According to r2SCAN, interstitial Li diffusion in titanium diboride (TiB2) (P6/mmm, hexagonal) (remark: not checked against measurements; may not be converged with the cell's size) has a highest saddle-point energy along the Li diffusion path relative to bulk Li of 6.75 eV.

At the PBEsol on r2SCAN geometries level, interstitial Zn diffusion in columbium (Nb) (Im-3m, cubic) (remark: not checked against measurements) shows a highest saddle-point energy along the Zn diffusion path relative to bulk Zn of 3.32 eV.

According to PBEsol on r2SCAN geometries, interstitial Rh diffusion in elemental tantalum (Ta) (Im-3m, cubic) (remark: not checked against measurements) has a highest saddle-point energy along the Rh diffusion path relative to bulk Rh of 3.15 eV.

At the r2SCAN level, interstitial In diffusion in moly disilicide (MoSi2) (I4/mmm, tetragonal) (remark: not checked against measurements; may not be converged with the cell's size; a lower, disordered structure isn't counted) shows a highest saddle-point energy along the In diffusion path relative to bulk In of 9.29 eV.